r2SCAN+rVV10 run on initially bare Si0.5Ge0.5(100), with buckled dimers (p(2×2)), after adsorbing 4.9 Br per nm², 1.23 nm² cell (remark: from a provisional projection; one random arrangement of the alloy) finished: ⟨ICOHP⟩ before modification (intact back bonds to Ge and Si, surface Si receiving 1 added Br) = -5.56 eV, ⟨ICOHP⟩ after modification (intact back bonds to Ge and Si, surface Si with 1 added Br) = -5.16 eV